compound	space group	functional	calculated smallest direct gap [eV]
HfSiC2	P6_3mc, #186	PBE0@PBE	2.518